Computed values

Crystal & Symmetry & System & Theory & E_vac − EF [eV] \\
\hline
(103)-oriented SmRh₂Si₂ surface & I4/mmm & - & DFT-r2SCAN & 4.06 \\
(331)-oriented Th₂Pd₆B surface & Fm3̄m & - & DFT-r2SCAN & 4.07 \\
(102)-oriented CaPdAl₆ surface & P4/mmm & - & DFT-r2SCAN & 4.30 \\
KTaW2Te3 & P21/m & (101) surface & r²SCAN+rVV10 & 4.39 \\
(010)-oriented Zr₂IrAu₂Zn surface & Amm2 & - & DFT (LDA) & 4.69 \\
(110)-oriented ScCoRhGa surface & F4̄3m & - & DFT-r2SCAN & 4.14 \\
Cu5O4Cl & P21/m & (100) surface & r²SCAN+U+rVV10 & 5.84 \\
(134̄0)-oriented MoTe surface & P6₃/m & - & DFT-r2SCAN & 5.10 \\
Y3RhC4 & C2/m & (111) surface & r²SCAN+rVV10 & 3.25 \\
Mn3Fe & Pmmm & (012) surface & DFT-r2SCAN & 4.46 \\
(101̄5)-oriented Hf₂Bi surface & P6₃/mmc & - & DFT-PBEsol & 3.96 \\
TaNi2Ir & Cmcm & (010) surface, no spin & DFT-r2SCAN & 4.92 \\